First-principles data

According to r²SCAN+U, MnCrGeF6 (Cc) has an electron effective mass m* of 4.00 m_0.